DFT results

hydroxylated monoclinic HfO$_{2}$ ($\bar{1}$11) facet with 2.3 terminal OH and 2.3 μ-OH groups per nm², surface O atom (bonded to Hf, and to Zr of the adsorbate; accepting an H bond from O; level with the adsorbate-free surface's top heavy atom) beside the adsorbed product of the step O-Zr(NMe2)3* + H2O → O-Zr(NMe2)2(OH)* + HNMe2 (earlier: Zr(NMe2)4 binds at O-H and loses NMe2 as HNMe2), coverage = 0.76/nm2
functional: HSE06 ΔSCF on r2SCAN+rVV10 geometries
remark: its lab check passed, but had no case like this; the product may have lower forms
core-level O 1s binding energy (from the vacuum level of the adsorbate-free surface, calibrated to one measured line): 534.90 eV
core-level O 1s binding-energy shift (relative to the substrate's own line): -0.29 eV